Calculated properties

When Na4CuO3 in Cc is calculated with r2SCAN+U, the frequency of the highest optical mode at q = 0 neglecting LO–TO splitting is 559 cm⁻¹, the IR intensity ratio I_max/ΣI is 20 %, the I_IR of the most intense line is 469 km/mol per formula unit, the total IR intensity per unit volume is 19.98 km/mol per Å³ and the frequency of the most intense IR-active mode is 524 cm⁻¹.

When trigonal BaAs₂O₆ in P3̄1m is calculated with r²SCAN, the frequency of the highest optical mode at q = 0 neglecting LO–TO splitting is 747 cm⁻¹, the IR intensity ratio I_max/ΣI is 49 %, the I_IR of the most intense line is 2834 km/mol per formula unit, the total IR intensity per unit volume is 47.78 km/mol per Å³ and the frequency of the most intense IR-active mode is 507 cm⁻¹.